Calculated properties

1. Σ9(221)[1-10] STGB in CsCl-type NiAl with Ta substituted for Al, 1.35 solute atoms/nm²: RPBE (remark: not checked against measurements; a lower structure may exist) segregation energy at the most favourable site relative to the corresponding bulk NiAl site, negative if bound -0.64 eV